Within HISS, zirconium iridium phosphide (ZrIrP) (Pnma, orthorhombic) is found to have a computed energy gap of 0.00 eV. Within r2SCAN, intermetallic RhPt5Pd4 (P4/mmm, tetragonal) is found to have an average DOS within approximately ±0.2 eV of the Fermi level of 1.743 states/eV per atom. Within LDA, the (001) surface plane of intermetallic Sr2Pb (Pnma, orthorhombic) (t_film = 15.1 Å) is found to have a WF of 1.83 eV. Within N12, a neutral Ta vacancy in ZrTa2 (Fd-3m) (24-atom cell) is found to have an average DOS within approximately ±0.4 eV of the Fermi level of 1.417 states/eV per atom. Au2Rh2Ge2Se7S (Cm, monoclinic) was studied in HSE06, where its computed energy gap equals 0.71 eV. Within r2SCAN+D3(BJ)-ATM, Ti2NbPd8 (C2/m) is found to have an atomic volume of 15.0 Å³/atom. Within HSE06, a film with its surfaces parallel to the (100) planes of Y2Ge3N4O3 (roughly 8 angstroms thick, using the ordered phase's crystallographic axes) is found to have a computed smallest direct gap of 1.928 eV. Within MACE-MPA-0 (machine-learned potential), intermetallic Co4NiCu (P3m1, trigonal) is found to have a G_Hill of 82.15 GPa, a VRH-averaged elastic modulus E of 215.2 GPa, a single-crystal elastic constant C11 of 318.0 GPa, a single-crystal elastic constant C12 of 155.2 GPa, a single-crystal elastic constant C13 of 98.25 GPa and a single-crystal elastic constant C33 of 355.6 GPa. The point defect Sn_Fe in L12-ordered Fe3Pt (substitution level 1/24) was studied in LDA (remark: doubtful: the cells may differ in a second way, such as a distortion that only some of them made, so their differences needn't come from the stated change), where its average DOS within approximately ±0.4 eV of the Fermi level equals 1.196 states/eV per atom, its spin polarization around the Fermi energy equals -36.59 %, its M_tot per cell equals 62.21 Bohr magnetons and its maximum site-projected spin moment equals 2.709 Bohr magnetons. Within HSE06, the point defect Si_P in ADP (H6PNO4) (I-42d, tetragonal) (substitution level 1/4) is found to have a M_tot per cell of 1 Bohr magnetons. AgZn2BO4 (I-42m, tetragonal) was studied in HLE17 (remark: doubtful), where its directional harmonic mean hole mass ⟨1/m_h*⟩⁻¹ equals 1.597 m_0. Within HSE03, the (110) surface plane of intermetallic MgMo4Ir5 (P4/mmm, tetragonal) (t_film = 5.9 Å) (remark: doubtful: it includes the strain energy of another functional's geometry) is found to have a surface formation energy of 3.18 J m-2. Within BLYP, the neutral point defect Vac_Mg (site 1 of 3) in magnesium cadmium zinc oxide (Mg3Cd2Zn2O7) (Cm, monoclinic) (42 atoms/cell) is found to have a M_tot per cell of 1.976 Bohr magnetons and a maximum site-projected spin moment of 0.307 Bohr magnetons. Within PBEsol, CaAgGa4 (C2/m) (remark: without LO-TO splitting) is found to have a maximum zone-center phonon frequency (no LO-TO splitting) of 227 1/cm. LaScTiRuO6 (R3, rhombohedral) was studied in PBEsol, where its atomic volume equals 12.0 Å³/atom. Within HSE06, the (0001) surface of Mg4PdZn2 (R-3m) (14.4 Å film) is found to have an average DOS within approximately ±0.2 eV of the Fermi level of 0.321 states/eV per atom.